Computed values

## LiMg₄Cd₂Ga intermetallic in No. 140, (2 1 1) surface
r²SCAN results
specific surface energy: 0.70 J m⁻²

## Ba₂YAlO₅ (barium yttrium aluminum oxide) in No. 14, temperature: 300, mass of: Ba, mass: 88.9
Boltzmann equation in r2SCAN, with Ba's mass set to 88.9 results
orientation-averaged phonon thermal conductivity at 300 K from the Boltzmann transport equation using r²SCAN and a modified mass for one element: 2.03 W/(m·K)
maximum directional κ_L at 300 K from the r2SCAN phonon Boltzmann transport equation with one element's mass modified: 2.22 W/(m·K)
lowest directional κ_L at 300 K (r2SCAN, phonon BTE, mass of one element altered): 1.82 W/(m·K)
ratio of κ_ph along the most conductive direction to that along the least conductive at 300 K with one element assigned a different mass (Boltzmann transport, r²SCAN meta-GGA): 1.22
orientationally averaged lattice thermal conductivity κ_l at 300 K with monoisotopic elements and mass substitution on one species (Peierls–Boltzmann equation, r2SCAN): 2.03 W/(m·K)
average frequency-normalised phonon broadening at 300 K from Boltzmann transport in r2SCAN with a modified mass for one element: 3.34 %